The neutral Ag self-interstitial in intermetallic LaAg₈Zn₄ [C2/m] (simulation box of 26 atoms) was studied in GGA-PBEsol, where its electronic density of states near the Fermi level (within about 0.4 eV) equals 0.371 states/eV per atom.
V2Ti2MoC5 [R3m] was studied in r²SCAN, where its electronic density of states near the Fermi level (within about 0.4 eV) equals 0.437 states/eV per atom.